GGA-PBEsol gives Cu2PtTe6 [P-31m] an E_form of -0.16 eV/atom. GGA-PBEsol predicts that Au2Pd3Ti [Cmmm] has an E_form of -0.47 eV/atom. GGA-PBEsol gives Ag2CdSSe3Sn [Amm2] an E_form of -0.25 eV/atom. r²SCAN gives GaIrO6Sr [P312] an E_form of -1.58 eV/atom.